DFT results

crystal & space group & case & functional & work function [eV] \\
\hline
tetragonal Rh$_5$TiMg$_2$B$_2$ & #127 & (210) facet, terminated by RhB$_2$ (out of Rh$_2$B$_2$) over Rh & r2SCAN meta-GGA & 4.69 \\
tetragonal SnAu$_2$Gd$_2$ & #127 & (110) facet, terminated by a half-occupied layer of Sn over Gd & r2SCAN meta-GGA & 3.81 \\
tetragonal PtRuY$_2$ & #123 & (102) facet, terminated by PtRuY2 over PtRuY2 & r2SCAN meta-GGA & 3.57 \\
tetragonal Ta$_4$BaO$_6$ & #123 & (101) facet, terminated by TaO$_2$ over TaO$_2$ and BaTa & r2SCAN meta-GGA & 3.51 \\
GdFe4B & P6/mmm & (10-11) surface, ending in half a plane of Gd over Fe & r2SCAN meta-GGA & 3.53 \\
cubic Rh$_2$Y & #227 & (100) facet, terminated by a half-occupied layer of Rh over Y & r2SCAN meta-GGA & 3.71 \\
YCoIn5 & P4/mmm & (001) surface, ending in YIn over 2 In & r2SCAN meta-GGA & 3.53 \\
orthorhombic In$_3$Ca$_7$O$_2$ & #65 & (010) facet, terminated by Ca over In & r2SCAN meta-GGA & 2.80 \\